Simulation summary

formula & space group & system & theory & remark & hole effective mass m$_{h}$* harmonically averaged over directions [m₀] \\
\hline
HfWO5 & Pmn21 & -1.5% uniaxial strain along [001], other dimensions held & DFT (r2SCAN) & doubtful & 1.676 \\